Computed values

According to r²SCAN, Sc₆AuZn₃ [P2₁/m, no. 11] has an average Bader volume of Sc of 13.2 Å3, an average Bader volume of Au of 35.8 Å3 and an average Bader volume of Zn of 28.6 Å3.
According to r²SCAN, Ca₂Ni₁₅Cu₂ [R3̄m, no. 166] has an average Bader volume of Ca of 12.1 Å3, an average Bader volume of Ni of 12.6 Å3 and an average Bader volume of Cu of 11.6 Å3.
According to r2SCAN+U, Li₂YNpF₈ [I4̄, no. 82] has an average Bader volume of Li of 3.1 Å3, an average Bader volume of Y of 11.7 Å3, an average Bader volume of Np of 17.8 Å3 and an average Bader volume of F of 14.6 Å3.
At the r2SCAN+U level, RbSrNpCl₆ [P3̄1c, no. 163] shows an average Bader volume of Rb of 30.0 Å3, an average Bader volume of Sr of 19.2 Å3, an average Bader volume of Np of 21.5 Å3 and an average Bader volume of Cl of 38.3 Å3.
According to r2SCAN+rVV10, Na2LiTl3I6 [C2/m] has an average Bader volume of Na of 10.2 Å3, an average Bader volume of Li of 4.5 Å3, an average Bader volume of Tl of 33.2 Å3 and an average Bader volume of I of 51.4 Å3.
At the r²SCAN level, Sm₃NiGaS₇ [P6₃, no. 173] shows an average Bader volume of Sm of 17.5 Å3, an average Bader volume of Ni of 10.5 Å3, an average Bader volume of Ga of 11.6 Å3 and an average Bader volume of S of 25.7 Å3.
According to r²SCAN, Y₃Ru₃Ge₂Si [P6̄2m, no. 189] has an average Bader volume of Y of 14.0 Å3, an average Bader volume of Ru of 20.9 Å3, an average Bader volume of Ge of 22.3 Å3 and an average Bader volume of Si of 12.9 Å3.
According to r2SCAN+U, Sr₃Cu₂O₄F₂ [I4/mmm, no. 139] has an average Bader volume of Sr of 16.3 Å3, an average Bader volume of Cu of 10.5 Å3, an average Bader volume of O of 12.3 Å3 and an average Bader volume of F of 16.4 Å3.
At the r²SCAN level, Na₃MoO₃F₃ [R3, no. 146] shows an average Bader volume of Na of 8.3 Å3, an average Bader volume of Mo of 9.0 Å3, an average Bader volume of O of 17.0 Å3 and an average Bader volume of F of 15.4 Å3.
According to r²SCAN, SrHg2Sn2 [C2/m] has an average Bader volume of Sr of 20.9 Å3, an average Bader volume of Hg of 30.5 Å3 and an average Bader volume of Sn of 29.9 Å3.
According to r²SCAN, Sr₃Hf₂ZrAs₆ [C2/m, no. 12] has an average Bader volume of Sr of 19.0 Å3, an average Bader volume of Hf of 14.7 Å3, an average Bader volume of Zr of 14.8 Å3 and an average Bader volume of As of 32.7 Å3.
According to r2SCAN+rVV10, C₁₆H₁₆N₆O₁₂ [P1̄, no. 2] has an average Bader volume of C of 8.5 Å3, an average Bader volume of H of 4.5 Å3, an average Bader volume of O of 16.9 Å3 and an average Bader volume of N of 9.0 Å3.
According to r²SCAN, Ta₃Mo₂Rh [Cmmm, no. 65] has an average Bader volume of Ta of 14.8 Å3, an average Bader volume of Mo of 17.4 Å3 and an average Bader volume of Rh of 19.0 Å3.
According to r²SCAN, ordered Zr₁.₅Ti₀.₅Pd [Cmmm, no. 65] has an average Bader volume of Zr of 16.8 Å3, an average Bader volume of Ti of 15.7 Å3 and an average Bader volume of Pd of 24.6 Å3.
According to r²SCAN, InRuO₄ [P2₁/c, no. 14] has an average Bader volume of In of 11.6 Å3, an average Bader volume of Ru of 9.9 Å3 and an average Bader volume of O of 12.2 Å3.
At the r2SCAN+rVV10 level, C3H8MgN2O6 [P212121] shows an average Bader volume of N of 13.8 Å3, an average Bader volume of H of 4.3 Å3, an average Bader volume of Mg of 4.6 Å3, an average Bader volume of C of 6.3 Å3 and an average Bader volume of O of 16.4 Å3.